cubic Hf₃N₄Ti (Pm3̄m, #221), substitutional vanadium impurity at the titanium site, sublattice concentration 1/4 by PBE -> lattice constant a 4.485 Å, mean distance from the doped site to its 6 nearest neighbours 2.241 Å, change in volume per atom -0.049 %
rhombohedral SeSn₂Te (R3̄m, #166) by PBEsol -> lattice constant a 4.332 Å, lattice constant c 21.12 Å, density 6.444 g/cm³, mean distance to the nearest neighbour 3.025 Å, shortest distance between two atoms 2.989 Å